formula	symmetry	case	theory	result	experiment
Cu3TaAs2I2	Cc	-	PET-OMat-S (machine-learned potential)	mean atomic volume 25.4 A^3/atom	-
Na2Bi2O3Se	Imm2	-	MACE-MPA-0 (machine-learned potential)	lowest optical phonon frequency at Γ (imaginary shown as negative) -223.8 1/cm	-
R-phase BiFeO3	-	-	TPSS	hole effective mass (harmonic mean over directions) 2.968 m₀; largest local magnetic moment (spin contribution) 3.748 μ_B	ordered moment 3.8 μB (for Fe, approximate)
TiMo4Cr3N8	P3m1	-4.5% equibiaxial strain in (0001)	PBEsol	N(E) within ~0.4 eV of EF 0.465 states/eV per atom; ΔE vs. the undeformed cell 91.49 meV atom⁻¹; avg. in-plane stress (+ = tension) -38.58 GPa	-